Ca2O6TiZr [I4/m] / MACE-MPA-0 (machine-learned potential) / atomic volume: 12.6 A^3/atom